First-principles data

With DFT (LDA), we obtain for a two-dimensional structure of monoclinic ZrSn₂S₅Se (Cm) (1 ML) (remark: doubtful: it includes the strain energy of another functional's geometry) a ΔE_f of -0.77 eV per atom.
With HSE12, we obtain for a (100) slab of tetragonal RhPd₄Ni₄ (I4/mmm) (7.9 Å thick film) (remark: doubtful: it includes the strain energy of another functional's geometry) a surface energy γ of 1.18 J m-2.
Calculations on a neutral Ac monovacancy in trigonal LiAcSbH (P3m1) (calculated in a cell of 32 atoms) with DD-r2SCANH (remark: doubtful) yield a net magnetic moment of the simulation cell (spin only) of 0.000 μ_B and a maximum spin magnetic moment on a single atom of 0.000 μ_B.
Calculations on S substituting for N in Al4NPAs2 (Pmm2) (1 in 4) with OFR2 (remark: doubtful: it includes the strain energy of another functional's geometry) yield a ΔE_sub of -0.36 eV.